Simulation summary

Compound & Symmetry & System & Theory & Remark & Result \\
\hline
rhombohedral Sn₃TeSe₃S₂ & R3, no. 146 & - & DFT (PBEsol) & - & mh* (harmonic average over directions) 0.606 mₑ \\
orthorhombic Al₂AsSb & C222, no. 21 & - & DFT (PBE) & - & mh* (harmonic average over directions) 0.196 mₑ \\
orthorhombic CdLi₂SiO₄ & C222₁, no. 20 & uniaxial ε_[001] = +1.5%, ε⊥ = 0 & DFT (PBE) & doubtful & mh* (harmonic average over directions) 3.175 mₑ \\
In4GaP5 & Imm2 & -1.5% uniaxial strain along [001] & DFT (PBE) & - & mh* (harmonic average over directions) 0.110 mₑ; strain energy 0.812 meV atom⁻¹; applied uniaxial stress (σ > 0 for tension) -0.897 GPa \\
Ba2ZnN2 & I4/mmm & -2% biaxial strain in the (100) plane & PBEsol+D3 & doubtful: the gap is so narrow that the bands may be inverted & mh* (harmonic average over directions) 0.643 mₑ \\
cubic perovskite ZrPbO₃ & - & - & PW91 & doubtful & mh* (harmonic average over directions) 1.602 mₑ \\
trigonal Zn₃CdS₂Se₂ & P3m1, no. 156 & -2.4% biaxial strain parallel to (0001) & DFT (LDA) & - & mh* (harmonic average over directions) 0.242 mₑ \\
double perovskite NbYBa₂O₆ & - & -0.75% [111] uniaxial strain & DFT (PBE) & doubtful & mh* (harmonic average over directions) 1.453 mₑ \\